First-principles data

1. monoclinic SnBi₂As₂S₇ (Cm): DFT-PBEsol (remark: doubtful: the cell and its end members may not have kept one structure) energy relative to the composition-weighted average of SnBi₄S₇ and SnAs₄S₇ in their Cm forms -7.787 meV per atom